Calculated properties

crystal & space group & case & method & remark & result \\
\hline
amorphous In-Ga-O with In:Ga = 2:1 & - & O atom (of a hydroxyl; neighbours In at 2.17 Å (which has 6 O), In at 2.29 Å (5 O), In at 2.38 Å (6 O); H at 0.985 Å; 0.98 Å from the defect) at interstitial H (charge -1; as a hydroxyl; nearest metals In at 2.4 Å, Ga at 2.4 Å, In at 2.6 Å, In at 2.6 Å and In at 3.1 Å) & HSE06 ΔSCF on r2SCAN geometries & a learned potential made the glass; metals trap two of the electrons, and in HSE06 such forms are almost never as stable as charge +1; includes a lasting rearrangement of the glass; without the cell's charged background, about 0.2 eV higher per unit of positive charge & O 1s core-level binding energy shift relative to the O average in the defect-free film 1.47 eV \\
amorphous ZrO2 on amorphous Al2O3 & - & O atom (bonded to 2 Al at 1.79 to 1.98 Å and 1 Zr at 2.04 Å; 4.8 Å from the defect's centre; 0.2 Å into the amorphous Al2O3 from the interface) at an O vacancy (charge 0; 0.9 Å into the amorphous Al2O3 from the interface) in a stack & r2SCAN ΔSCF on HSE06 geometries & atoms' shifts narrowly missed their lab check; one small model of the interface; includes a wider rearrangement of the stack; includes this model's interface dipole & O 1s CLS vs. mean BE inside defect-free a-ZrO2 0.35 eV \\
monoclinic zirconium dioxide & P21/c, no. 14 & Mg_Zr–Hf_Zr pair, charge -2, atom: O with 2 Zr at 2.10 to 2.23 Å, 1 Hf at 2.17 Å and 1 Mg at 2.26 Å, 2.2 Å from the defect & PBEsol ΔSCF on r2SCAN geometries & such values missed their lab check & O 1s XPS chemical shift vs. the equivalent site in the defect-free crystal -0.71 eV; O 1s core-level shift with respect to the site-averaged pristine bulk value -0.49 eV \\
amorphous In-Zn-O with In:Zn = 2:1 & - & O atom (neighbours In at 2.21 Å (which has 5 O), In at 2.29 Å (5 O), In at 2.31 Å (5 O), In at 2.39 Å (5 O); 1.84 Å from the defect) at an O vacancy (charge +2; the missing O was bonded to 4 In and 1 Zn; nearest metals In at 2.3 Å, In at 2.3 Å, Zn at 2.4 Å, In at 2.4 Å and In at 2.5 Å) & HSE06 ΔSCF on r2SCAN geometries & not checked against measurements; a learned potential made the glass; without the cell's charged background, about 0.2 eV higher per unit of positive charge & O 1s core-level binding energy shift relative to the O average in the defect-free film 0.51 eV \\
La2O3(0001) (hexagonal, hydroxylated, 10.0 OH/nm²) & - & surface O atom (bonded to 2 H and 2 La; donating 2 H bonds to O; 0.3 Å above the adsorbate-free surface's top heavy atom) beside reacted acetic acid (split into C2H3O2 (on La) and H (on O)), surface concentration Γ = 0.83 nm⁻² & HSE06 ΔSCF on r2SCAN+rVV10 geometries & its lab check passed, but had no case like this; one of several forms of this termination; the surface is metastable, as it has a lower form; the substrate's O line converged slowly; other products may be lower; a little less sure, as it converged slowly & O 1s CLS relative to the substrate component 4.11 eV \\
adsorbate-free Cu(111) & - & O atom (bonded to C and Ti, and to Cu of the surface; one of 3 alike) of intact adsorbed Ti(OiPr)4, surface concentration Γ = 0.67 nm⁻² & RPBE ΔSCF on r2SCAN+rVV10 geometries & not checked against measurements & core-level O 1s binding-energy shift (relative to O bonded to C and Ti in gaseous Ti(OiPr)4, after adding the adsorbate-free surface's work function) 0.03 eV \\
amorphous In-Ga-Zn oxide (In:Ga:Zn = 5:1:6) & - & hydroxyl's O at interstitial H (charge -1; with two electrons trapped on metals) & r2SCAN ΔSCF & a learned potential made the glass; without the cell's charged background, about 0.2 eV higher per unit of positive charge; most sites may ionize in a larger cell; some sites aren't minima in HSE06; most sites include a lasting rearrangement of the glass; most sites are probably less stable than at charge +1 & O 1s core-level shift (CLS) from the mean O 1s binding energy of the defect-free film, averaged over the 7 sites with 1 In and 2 Zn nearest neighbours 1.52 eV \\
Si4O5N2/Si(001) stack & - & O atom (bonded to 2 Si at 1.66 Å with an angle of 175°; 1.5 Å from the defect's centre; 2.6 Å into the amorphous Si4O5N2 from the interface) at an O vacancy with added F (charge -1; 2.1 Å into the amorphous Si4O5N2 from the interface) in a stack & r2SCAN ΔSCF on HSE06 geometries & atoms' shifts narrowly missed their lab check; one small model of the interface & O 1s binding energy shift with respect to the same atom without the defect -0.43 eV \\
amorphous indium gallium zinc oxide with an atomic ratio of In:Ga:Zn = 1:1:4 & - & O atom (neighbours Zn at 1.97 Å (which has 3 O), Zn at 1.99 Å (4 O), In at 2.12 Å (6 O), Zn at 2.15 Å (4 O); H at 2.24 Å; 2.04 Å from the defect) at an O vacancy with one H 4.2 Å away (charge -1; as H on metal; the missing O was bonded to 4 Zn; the metals nearest to the vacant site are Zn at 1.5 Å, Zn at 1.7 Å, In at 2.1 Å, Zn at 2.7 Å and Zn at 3.3 Å) & r2SCAN ΔSCF & not checked against measurements; a learned potential made the glass; it may ionize in a larger cell; metals trap two of the electrons, and in HSE06 such forms are almost never as stable as charge +1; without the cell's charged background, about 0.2 eV higher per unit of positive charge & O 1s core-level binding energy shift relative to the O average in the defect-free film -0.83 eV \\
amorphous In-Ga-Zn oxide (In:Ga:Zn = 2:1:2) & - & O atom (of a hydroxyl; neighbours Zn at 1.99 Å (which has 4 O), Ga at 2.05 Å (6 O), Zn at 2.08 Å (5 O); H at 0.969 Å; 0.97 Å from the defect) at interstitial H (charge +1; as a hydroxyl; nearest metals Zn at 2.3 Å, Ga at 2.5 Å, Zn at 2.5 Å, In at 2.7 Å and Ga at 2.9 Å) & LAK ΔSCF on r2SCAN geometries & a learned potential made the glass; without the cell's charged background, about 0.2 eV higher per unit of positive charge & O 1s core-level binding energy shift relative to the O average in the defect-free film 1.48 eV \\
reduced-density amorphous InGaZnO4 (ρ = 5.24 g cm⁻³) & - & O atom (of a hydroxyl; neighbours Zn at 1.90 Å (which has 4 O), In at 2.14 Å (5 O); H at 0.972 Å; 0.97 Å from the defect) at interstitial H (charge +1; as a hydroxyl; nearest metals Zn at 2.5 Å, In at 2.7 Å, Zn at 3.0 Å, Zn at 3.1 Å and Ga at 3.4 Å) & LAK ΔSCF on r2SCAN geometries & a learned potential made the glass; includes a lasting rearrangement of the glass; without the cell's charged background, about 0.2 eV higher per unit of positive charge & O 1s core-level binding energy shift relative to the O average in the defect-free film 1.08 eV \\
HfZrO4 & Pc & F on O's site next to La on Zr's site, polar orthorhombic phase, Hf and Zr in alternate (001) planes, charge 0, on the O site with 2 Zr at 2.04 to 2.16 Å and 1 Hf at 2.13 Å, atom: O with 2 Hf at 2.11 to 2.23 Å, 1 Zr at 2.17 Å and 1 La at 2.39 Å, 2.4 Å from the defect & r2SCAN ΔSCF & such values missed their lab check & O 1s XPS chemical shift vs. the equivalent site in the defect-free crystal -0.31 eV; O 1s core-level shift with respect to the site-averaged pristine bulk value -0.09 eV; initial-state O 1s binding-energy shift with respect to the corresponding site in the pristine crystal -0.29 eV; final-state contribution to the O 1s core-level shift relative to the same site in the perfect crystal -0.02 eV \\
amorphous Al2O3 on amorphous InGaZn4O7 & - & O atom (bonded to 3 Al at 1.79 to 1.93 Å; 3.6 Å into the amorphous Al2O3 from the interface) in a stack & HSE06 ΔSCF & atoms' shifts narrowly missed their lab check; one small model of the interface & O 1s BE shift (reference: mean peak position inside the amorphous Al2O3 film) 0.20 eV \\
amorphous HfO2 on amorphous InGaZnO4 & - & O atom (bonded to 1 Zn at 2.06 Å and 3 In at 2.12 to 2.18 Å; 5.3 Å from the defect's centre; 4.7 Å into the amorphous InGaZnO4 from the other interface) at an O vacancy (charge +2; 6.3 Å into the amorphous InGaZnO4 from the interface) in a stack & PBEsol ΔSCF on HSE06 geometries & atoms' shifts narrowly missed their lab check; one small model of the interface; includes a wider rearrangement of the stack; atoms move off their sites & O 1s binding energy shift with respect to the same atom without the defect 0.97 eV; O 1s ΔBE, initial-state part (with defect minus without, same atom) 1.04 eV; final-state contribution to the O 1s core-level shift relative to the same atom without the defect -0.07 eV \\
HfO2/SiO2 bilayer on (001)-oriented Si0.5Ge0.5 epitaxially strained to the Si lattice & - & O atom (bonded to 2 Si at 1.63 to 1.66 Å with an angle of 142°; 3.4 Å from the defect's centre; 1.0 Å into the amorphous SiO2 from the Si0.5Ge0.5/SiO2 interface at the channel's upper face) at a Si dangling bond (backed by two Si and one Ge) (charge 0; spin moment 1 μB; 0.6 Å into the Si0.5Ge0.5 from the Si0.5Ge0.5/SiO2 interface at the channel's upper face) in a stack & r2SCAN ΔSCF on HSE06 geometries & atoms' shifts narrowly missed their lab check; one small model of the interface; the alloy is an ordered stand-in; the mean of any spin-split line & O 1s XPS peak shift on the binding-energy scale, measured from the mean position inside the defect-free amorphous SiO2 covering the top of the channel -0.78 eV \\
amorphous Ga-Zn oxide (Ga:Zn = 5:1) & - & O atom (neighbours Ga at 1.87 Å (which has 4 O), Ga at 1.88 Å (4 O), Ga at 1.91 Å (3 O); 2.73 Å from the defect) at interstitial H (charge -1; as H on metal; nearest metals Ga at 1.6 Å, Zn at 2.2 Å, Zn at 2.8 Å, Ga at 2.9 Å and Ga at 3.0 Å) & HSE06 ΔSCF on r2SCAN geometries & not checked against measurements; a learned potential made the glass; usually not the lowest form at this charge; without the cell's charged background, about 0.2 eV higher per unit of positive charge & O 1s core-level binding energy shift relative to the O average in the defect-free film 0.76 eV \\
amorphous Ga-Zn oxide (Ga:Zn = 1:2) & - & O atom (neighbours Ga at 1.84 Å (which has 4 O), Zn at 1.89 Å (4 O), Zn at 1.94 Å (4 O)), defect-free, quenched sample 5 & HSE06 ΔSCF on r2SCAN geometries & not checked against measurements; a learned potential made the glass & O 1s core-level binding energy shift relative to the O average in the defect-free film 0.02 eV \\
clean anatase TiO2(101) surface & - & O atom (bonded to C and Al, and to Ti of the surface) of intact adsorbed AlMe2(OiPr), surface concentration Γ = 0.86 nm⁻² & HSE06 ΔSCF on r2SCAN+rVV10 geometries & not checked against measurements & O 1s binding energy shift relative to O bonded to C and Al in gas-phase AlMe2(OiPr) 0.06 eV \\
simulation model 2 of a non-crystalline SiO2 layer over non-crystalline InGaZnO4 & - & O atom (bonded to 1 H at 0.96 Å, 1 Si at 1.68 Å and 1 In at 2.39 Å; bonded to the added H; 2.0 Å into the amorphous SiO2 from the interface) at interstitial H (charge +1; 2.8 Å into the amorphous SiO2 from the interface) in a stack & PBEsol ΔSCF on HSE06 geometries & atoms' shifts narrowly missed their lab check; one small model of the interface; includes this model's interface dipole & O 1s CLS vs. mean BE inside defect-free a-InGaZnO4 3.39 eV; initial-state part of ΔEB(O 1s) w.r.t. the mean EB of interior sites in amorphous InGaZnO4 with the defect absent 1.72 eV; O 1s CLS, screening part (ref. mean line inside defect-free a-InGaZnO4) 1.67 eV \\
amorphous Ga-Zn oxide (Ga:Zn = 2:1) & - & O atom (of a hydroxyl; neighbours Ga at 1.87 Å (which has 4 O), Ga at 1.96 Å (3 O); H at 0.969 Å; 0.97 Å from the defect) at an O vacancy holding two H (charge +2; as one H on metal and a hydroxyl; the missing O was bonded to 2 Ga and 1 Zn; nearest metals Ga at 1.8 Å, Ga at 1.9 Å, Zn at 3.2 Å, Ga at 3.4 Å and Ga at 3.5 Å) & HSE06 ΔSCF on r2SCAN geometries & a learned potential made the glass; without the cell's charged background, about 0.2 eV higher per unit of positive charge & O 1s core-level binding energy shift relative to the O average in the defect-free film 2.01 eV \\
SiO2 with an underlying Si3N4 layer & - & O atom (bonded to 1 Si at 1.66 Å and 1 As at 1.80 Å with an angle of 115°; bonded to the added As; 1.0 Å into the amorphous Si3N4 from the interface) at a Si dangling bond (backed by two N and one O) with As in place of the Si (charge 0; 0.4 Å into the amorphous Si3N4 from the interface) in a stack & PBEsol ΔSCF on HSE06 geometries & atoms' shifts narrowly missed their lab check; one small model of the interface; includes this model's interface dipole & O 1s CLS vs. mean BE inside defect-free a-SiO2 -1.18 eV; initial-state part of ΔEB(O 1s) w.r.t. the mean EB of interior sites in amorphous SiO2 with the defect absent 0.06 eV; O 1s CLS, screening part (ref. mean line inside defect-free a-SiO2) -1.24 eV \\
amorphous In-Ga-O with In:Ga = 1:2 & - & O atom (neighbours Ga at 1.94 Å (which has 6 O), In at 2.19 Å (5 O), In at 2.22 Å (6 O), In at 2.27 Å (6 O); 2.46 Å from the defect) at interstitial H (charge -1; as H on metal; nearest metals In at 1.7 Å, In at 2.3 Å, Ga at 3.0 Å, In at 3.1 Å and Ga at 3.1 Å) & r2SCAN ΔSCF & not checked against measurements; a learned potential made the glass; usually not the lowest form at this charge; without the cell's charged background, about 0.2 eV higher per unit of positive charge & O 1s core-level binding energy shift relative to the O average in the defect-free film -0.87 eV \\
amorphous HfO2 between TiN(001) electrodes & - & added O atom (bonded to 2 Hf at 1.95 to 2.03 Å and 1 Ti at 2.01 Å; 1.9 Å into the amorphous HfO2 from the electrode's outer plane) at interstitial O (1.9 Å into the amorphous HfO2 from the electrode's outer plane) in a stack & r2SCAN ΔSCF & atoms' shifts narrowly missed their lab check; one small model of the interface; the stack has a lower, rebuilt form; includes a wider rearrangement of the stack; atoms move off their sites; the shift's zero is unsure by a few tenths of an eV & O 1s core-level shift relative to the mean binding energy 3 to 5.5 Å from the metal in defect-free amorphous HfO2 -0.54 eV \\
a-Al2O3/(-201) β-Ga2O3 heterostructure & - & O atom (bonded to 3 Al at 1.80 to 1.88 Å; 2.7 Å from the defect's centre; 1.4 Å into the amorphous Al2O3 from the interface) at an O vacancy with added 2 F (charge 0; 0.9 Å into the amorphous Al2O3 from the interface) in a stack & r2SCAN ΔSCF on HSE06 geometries & atoms' shifts narrowly missed their lab check; one small model of the interface; the glass has partly ordered; includes this model's interface dipole & total O 1s core-level shift referenced to the mean line of defect-free β-Ga2O3 -0.23 eV \\